AlCrS3 (space group Cmc21) (T/K = 600) was studied in r2SCAN+rVV10, where its cubic-to-harmonic force ratio in percent at classical thermal displacements equals 22, its percentage share of four-phonon interactions in the scattering of heat-conducting phonons equals 9 and its coherences' conductivity κC as a percentage of total lattice thermal conductivity equals 1.